Computed values

PBEsol+DMFT gives CoCN2 (No. 194) (biaxially strained by -3% in the (0001) plane, cell otherwise fixed) a largest local d moment surviving at long times in the paramagnet of 0.274 μ_B, a maximum equal-time d-shell moment of 1.314 μ_B and an effective mass enhancement of 1.560.
PBEsol gives Rb2KAu3Bi2 (No. 166) (at p = 1 GPa) a V/N of 30.7 Å3/atom.
r2SCAN gives Sn3Si5 (R3m) a V/N of 25.4 Å3/atom.
r2SCAN predicts that La2ZnHfO6 (No. 148) (with the lattice vectors of La2ZnPtO6) has a computed band gap Eg of 4.27 eV.
HSE06 predicts that NaAuO2 (No. 63) has a V/N of 15.2 Å3/atom.
PBEsol gives Be2Mg2Se3Te (No. 160) (+1% [1-100] uniaxial strain) a V/N of 22.8 Å3/atom.
PET-OMat-S+D3(BJ) (machine-learned potential) gives In2Ga2SSe3 (No. 8) a V/N of 26.0 Å3/atom.
PET-OMat-S (machine-learned potential) predicts that InCu2Sb (No. 166) has an E_f of 0.18 eV atom⁻¹.